[transition-state theory with Eckart tunneling on PBE0-D3(BJ)//ωB97X-D3(BJ)] gas-phase ligand exchange between InCl3 and GeH4 to form InHCl2 and GeH3Cl (remark: not checked against measurements): log₁₀[k∞(100 °C)/(cm³ molec⁻¹ s⁻¹)] = -23.5, log₁₀[k∞(200 °C)/(cm³ molec⁻¹ s⁻¹)] = -21.2, log₁₀[k∞(300 °C)/(cm³ molec⁻¹ s⁻¹)] = -19.7, log₁₀[k∞(400 °C)/(cm³ molec⁻¹ s⁻¹)] = -18.6
[transition-state theory with Eckart tunneling on PW6B95-D3(BJ)//ωB97X-D3(BJ)] gas-phase reaction Ru(C2H5)Cp(CO)2 + Si(OH)(OSiH3)3 → Ru(OSi(OSiH3)3)Cp(CO)2 + C2H6, second reactant: a molecular model of a lone silanol; surface modeled: silica (remark: not checked against measurements; a lower saddle may exist): log₁₀[k∞(100 °C)/(cm³ molec⁻¹ s⁻¹)] = -34.0, log₁₀[k∞(200 °C)/(cm³ molec⁻¹ s⁻¹)] = -30.5, log₁₀[k∞(300 °C)/(cm³ molec⁻¹ s⁻¹)] = -28.2, log₁₀[k∞(400 °C)/(cm³ molec⁻¹ s⁻¹)] = -26.6